Calculated properties

At the r2SCAN meta-GGA level, interstitial Rh in wurtzite GaN (total magnetic moment 1 μB for q = +2 and 2 μB for q = +1) (remark: such energies were too low in their lab check) shows a vertical emission energy if radiative (electron capture at charge +2) of 0.63 eV, a vertical photoionization energy (electron release from charge +1) of 2.12 eV, a vertical emission energy if radiative (hole capture at charge +1) of 0.24 eV and a vertical photoionization energy (hole release from charge +2) of 1.74 eV.
At the RPBE on rescaled r2SCAN geometries level, a freestanding 2.38 nm thick membrane with (111) surface orientation, made of Au in Fm3̄m, No. 225 (10 monolayers) (remark: this method missed its lab check on elements' work functions) shows a work function of 4.96 eV.
At the r2SCAN+rVV10 level, H2 adsorbed on a full inhibitor layer of butanethiol (bound by BuSH → C4H9* + S* + ½ H2; 2.7 per nm²) on bare W(110) (1.48 nm² cell) shows a shortest distance from the molecule's H to the surface's S of 3.15 Å and a net Bader charge of the adsorbed molecule of -0.01 e.
According to r2SCAN meta-GGA, a Ga atom (bonded to 4 O; to 5 O without the defect; 2.14 Å from the defect) at an O vacancy (charge 0; the missing O was bonded to 1 In and 2 Ga; nearest metals Ga at 1.7 Å, In at 2.0 Å, Ga at 2.1 Å, Ga at 3.0 Å and Zn at 3.3 Å) in amorphous InGaZnO₄ quenched at 270 K/ps (remark: such values missed their lab check; a learned potential made the glass) has a quadrupole coupling C_Q of ⁷¹Ga of 37.0 MHz and a field-gradient asymmetry η of 0.81.
According to DFT (PBEsol), polar orthorhombic (Pca21) ZrO2 with La on 6.25% of the cation sites, Y on 6.25% of the cation sites and compensating vacancies on 3.12% of the O sites (stress-free, one quasi-random Zr28La2Y2O62 cell, single domain, axis 1 the long one and 3 along the polarization as counted from fluorite) (remark: not checked against measurements; the polar phase is strongly distorted; functionals disagree widely) has a piezoelectric constant e33 of 0.11 C/m².
According to DFT (PBEsol), the band of the skeletal bend at CH bonded to two C and Hf (mixed with the skeletal bend at Hf bonded to five C, two N and O; bend of CH bonded to two C and Hf; the higher in wavenumber of 2 such; 2 modes per cell) at the reacting site before the step O-H* + O-Hf(C5H5)(NMe2)2* → (O)2Hf(C5H5)(NMe2)* + HNMe2 (earlier: HfCp(NMe2)3 binds at O-H and loses NMe2 as HNMe2) on amorphous SiO₂ surface with 4.1 OH groups per nm² (in-plane cell area of 1.5 nm²) (remark: such values missed their lab check in r2SCAN+rVV10; one small patch, and a learned potential made the glass) has a harmonic wavenumber (intensity-weighted mean) of 830 cm-1.
At the scalar-relativistic r2SCAN level, an isolated pair of neutral Xe and Cs atoms (lowest electronic state found, relative to the separate atoms) (remark: not checked against measurements) shows an interaction energy (3.75 Å apart) of 0.083 eV and an interaction energy (4 Å apart) of 0.039 eV.
According to ωB97X-D3(BJ), the transition structure for the gas-phase insertion reaction between SiCl₄ and SiH₂ to give SiH₂ClSiCl₃ (on the singlet potential energy surface) has a magnitude of the imaginary frequency of 133 cm-1 and a total Hirshfeld charge on the first reactant's atoms of 0.08 e.
At the r2SCAN meta-GGA level, interstitial Ir in α-Al₂O₃ (overall spin moment 0 μB when the defect charge is +3, 1 μB when it is +2, metastable arrangement when it is +2) (remark: the same atoms are lower as another defect) shows a mass-weighted displacement ΔQ between the charge states (+3/+2) of 2.06 amu^½ Å and a largest displacement of an atom between the charge states (+3/+2) of 0.24 Å.
According to ωB97M-V/SMD//B3LYP-D4, the TS1 structure for attack of HF on SiHF₂-GeH₃ (a molecular model of SiGe) leading to Si–Ge cleavage in water (3 further explicit waters, etchant at 1 mol/L, associative path; at this point: Si-F forms and H transfer) has a Si-Ge Wiberg bond order (bond to the leaving group) of 0.95, an intrinsic atomic orbital charge on the central Si of 1.35 e, an intrinsic atomic orbital charge on the leaving Ge of 0.19 e and a Si-F Wiberg bond order (forming bond) of 0.13.
At the ωB97M-V//ωB97X-D3(BJ) level, gaseous MoCpBr⁺ (cation of: bromo(cyclopentadienyl)molybdenum) shows a ground-state spin multiplicity of 4.
At the r2SCAN+rVV10 level, monoclinic (P21/c) HfO2 with In on 12.5% of the cation sites and Ta on 12.5% of the cation sites (stress-free, one quasi-random Hf24In4Ta4O64 cell) (remark: not checked against measurements) shows a shortest edge of the pseudocubic cell of 5.084 Å, a middle edge of the pseudocubic cell of 5.178 Å and a longest edge of the pseudocubic cell of 5.252 Å.
At the r2SCAN-D4//ωB97X-D3(BJ) level, the fragmentation of gaseous ZrH₃(SH) into ZrH₃ and SH⁻ upon electron capture (remark: not checked against measurements) shows a thermochemical threshold energy at 0 K of 1.80 eV.
According to CCSD(T)//ωB97X-D3(BJ), the gas-phase dissociation HONO → N(OH) + O (parent molecule: nitrous acid) (remark: not checked against measurements) has a bond dissociation energy at 0 K of 5.44 eV.
According to r2SCAN+rVV10 on rescaled rev-vdW-DF2 geometries, migration of the O atom deeper into Ir at its (111) surface (initial state: most stable subsurface site down to 2.15 Å, final state: most stable site 2.15–4.3 Å deep, moving atom: the most weakly adsorbed of 6 O per cell (10.3 nm⁻²), others remain adsorbed) (remark: not checked against measurements) has an overall barrier (without zero-point energy) of 3.21 eV.
At the harmonic transition-state theory on optB88-vdW//rev-vdW-DF2 level, the reaction Ru(Me-amd)* → Ru(CH3NC(CH3)NCH2)* + H* on Ru(0001) (Me-amd: N,N'-dimethylacetamidinate) (remark: the same calculation in rev-vdW-DF2 missed its lab check on barriers) shows a log10 of the forward rate constant in s⁻¹ (200 °C) of 9.2, a log10 of the forward rate constant in s⁻¹ (300 °C) of 9.7, a log10 of the forward rate constant in s⁻¹ (400 °C) of 10.1 and a log10 of the backward rate constant in s⁻¹ (300 °C, per site at unit coverages) of 5.3.
At the B3LYP-D4/C-PCM level, hydrolytic B-O cleavage of BF₂-OSi(OH)₃ (a cluster representing borosilicate glass) by aqueous acid (H₃O⁺) (3 added explicit waters, c(etchant) = 1 mol/L, along the associative path) (remark: this method missed its lab check; rough, as its top isn't a saddle; a lower path may exist; probably too high, as the hydronium must stay beside the bond) shows a Gibbs energy rise at 25 °C (between the two points that set ωB97M-V's barrier) of 38.4 kJ/mol.
According to PW6B95-D3(BJ)//ωB97X-D3(BJ), the reactant complex (RC) for Si(CH₃)₃(OCH₃) + SiH₃OH → Si(CH₃)₃(OSiH₃) + CH₃OH in the gas phase (singlet; second reactant: a molecular model of a lone silanol, in its smallest model; surface modeled: silica) (remark: not checked against measurements) has an enthalpy at 298 K relative to the separated reactants of -28.2 kJ/mol.
At the scalar-relativistic CCSD(T) level, an isolated neutral K–Zn atom pair (lowest potential curve found, separated-atom asymptote set to zero) (remark: not checked against measurements) shows an interaction energy (0.2 Å apart) of 10645.7 eV, an interaction energy (0.25 Å apart) of 6533.0 eV, an interaction energy (0.3 Å apart) of 4202.4 eV, an interaction energy (0.35 Å apart) of 2843.5 eV, an interaction energy (0.4 Å apart) of 2016.8 eV and an interaction energy (0.45 Å apart) of 1481.4 eV.
According to r2SCAN meta-GGA, Sn substituting for Hf adjacent to interstitial N in monoclinic HfO₂ in P2₁/c, No. 14 (net charge -1, at the O lattice position having 3 Hf atoms 2.04 to 2.14 Å away) has a Bader charge of O (one atom 1.4 Å from the defect's centre) of -0.87 e, a Bader charge of O (one atom 2.2 Å from the defect's centre) of -1.28 e, a Bader charge of O (one atom 2.5 Å from the defect's centre) of -1.30 e, a Bader charge of Hf (mean over 2 atoms 2.6 Å from the defect's centre) of 2.59 e, a Bader charge of O (one atom 2.7 Å from the defect's centre) of -1.34 e and a Bader charge of O (one atom 2.9 Å from the defect's centre) of -1.34 e.
According to r2SCAN-D4//ωB97X-D3(BJ), the gas-phase ion-pair formation e⁻ + H2 → H⁺ + H⁻ + e⁻ (parent molecule: hydrogen) (remark: not checked against measurements) has a thermochemical threshold energy at 0 K of 17.30 eV.
According to r2SCAN+rVV10, the etch step Br2(g) → Br (on a further H) + Br (on a further Si), with the surface's Si-Si and Si-H parted, which frees HBr (the first reaction of Br2 near the Si-Si back bond of (*Si)2SiBr2; once the site has reacted with 1 HBr) on Si(111) with every top Si atom bearing a single H (surface area of 1.15 nm² per cell) (remark: this method missed its lab check on barriers; another bond may react more easily) has an activation barrier (from the adsorbed state) of 0.78 eV, a transition-state energy (relative to the separated reactants) of 0.37 eV, a reverse barrier of 0.45 eV and an overall barrier (largest rise from any state to a later one) of 0.78 eV.
At the HSE06 hybrid DFT level, O substituting for N adjacent to O substituting for N in wurtzite AlN in P6₃mc, No. 186 (ground-state structure at each charge state q) (remark: not checked against measurements) shows a relaxation volume (charge 0) of 5.2 Å³, a slope of the formation energy with tensile biaxial strain in the (001) plane (charge 0) of -119 meV/%, a slope of the formation energy with tensile strain under uniaxial stress along [100] (charge 0, minimum over orientations) of -127 meV/% and a slope of the formation energy with tensile strain under uniaxial stress along [100] (charge 0, maximum over orientations) of 31 meV/%.
According to PBEsol ΔSCF on r2SCAN+rVV10 geometries, a Si atom (bonded to N and 3 C) of intact adsorbed SiMe3(NMe2) on clean Al(111) (surface concentration Γ = 0.91 nm⁻²) (remark: its lab check passed, but had no case like this; the hole is probably overscreened in this small cell) has a core-level Si 2p3/2 binding energy (from the Fermi level, calibrated to one measured line) of 101.84 eV.
At the r2SCAN + SOC + Boltzmann transport with a constant mean free path level, NbNiTe₅ in Cmcm, No. 63 (r2SCAN-relaxed structure, a < b < c) (remark: the same calculation in r2SCAN missed its lab check; without dispersion, so weakly bound layers or chains may lie too far apart; so anisotropic that a polycrystal's value can lie far from the mean) shows an apparent carrier density from the size of the mean Hall coefficient at 295 K of 0.684 ×10²² cm⁻³ and a Hall mobility at 295 K per nm of mean free path of 2.26 cm²/(V s).
At the LAK on r2SCAN geometries level, a Ga atom (neighbours O at 1.86, 1.96, 1.97, 2.03, 2.13 and 2.22 Å; nearest metal Ga at 2.93 Å; 3.04 Å from the defect) at interstitial H (charge 0; as H on metal; nearest metals Ga at 1.8 Å, Ga at 2.3 Å, Ga at 2.7 Å, Ga at 3.0 Å and Ga at 3.0 Å) in amorphous-phase Ga₂O₃ (remark: a learned potential made the glass; this form is never the stable one in HSE06) shows a net s spin on the atom (in its PAW sphere) of -0.001 electrons, a net p spin on the atom (in its PAW sphere) of -0.002 electrons and a net d spin on the atom (in its PAW sphere) of -0.001 electrons.
At the binary-encounter-Bethe (BEB) theory on Hartree-Fock orbitals with an ωB97M-V threshold level, gaseous Zr(SH)2 (name: bis(sulfanyl)zirconium) (remark: not checked against measurements; Hartree-Fock's electronic state may differ from DFT's; a ground state's spin is unsure) shows an electron-impact ionization rate coefficient (Maxwellian electrons, kT = 2 eV) of 1.1e-15 m³/s, an electron-impact ionization rate coefficient (Maxwellian electrons, kT = 3 eV) of 6.3e-15 m³/s, an electron-impact ionization rate coefficient (Maxwellian electrons, kT = 5 eV) of 3e-14 m³/s and an electron-impact ionization rate coefficient (Maxwellian electrons, kT = 10 eV) of 1.2e-13 m³/s.
At the DD-RSH-CAM level, interstitial Ni in monoclinic ZrO₂ (remark: a lower state may be missing; a further charge may be stable; this method missed its lab check) shows a lowest stable charge of 0.00 e.
At the HSE06 hybrid DFT level, a regular Si-Si bond near the interface of SiO2 on relaxed Si0.25Ge0.75(001) (0.7 Å into the Si0.25Ge0.75 from interface 2, total charge +1, reaction: Si-H-Si → Si-Si + H on a nearby anion) (remark: one path at one site in one model; the products have a lower arrangement; not checked against measurements) shows a reverse barrier of 1.39 eV and a reaction energy (final less initial state) of 0.47 eV.
According to ωB97M-V/SMD//B3LYP-D4 with no outer waters, aqueous [Zr(C2H5O7P2)(OH)(H2O)4] (dodecahedral, singlet, ligand bound by 3 phosphoryl O, protonated at alcohol O and phosphoryl O; ligand, in any protonation state: 1-hydroxyethane-1,1-diphosphonate) has an intrinsic atomic orbital charge on Zr of 1.72 e, an intrinsic atomic orbital charge on the 1-hydroxyethane-1,1-diphosphonate ligand of -1.97 e, an intrinsic atomic orbital charge on the hydroxide ligand of -0.45 e, a mean intrinsic atomic orbital charge per water ligand of 0.17 e and an intrinsic atomic orbital charge on the most positive H of 0.438 e.
According to HSE06 on r2SCAN geometries, an O atom (bonded to 1 In, 2 Ga and 1 Zn; 3.17 Å from the defect) at interstitial H (charge +1; as a hydroxyl; nearest metals Ga at 2.3 Å, Zn at 2.5 Å, In at 2.7 Å, Ga at 2.7 Å and Zn at 2.8 Å) in In-Ga-Zn oxide (amorphous, 2:1:1 metal atomic ratio) (remark: such values missed their lab check; a learned potential made the glass) has a quadrupole coupling C_Q of ¹⁷O of 2.97 MHz.
At the r2SCAN+rVV10 level, an O vacancy near the interface between amorphous HfO₂ and monolayer WS₂, HfO₂ on top (within amorphous HfO₂ at 1.1 Å from interface 1, bonded neighbors of site: 2 Hf, EF − EV(monolayer WS₂) = 0, vs. molecular O₂) (remark: one site in one model; not checked against measurements) shows a formation energy (charge +1) of 3.87 eV.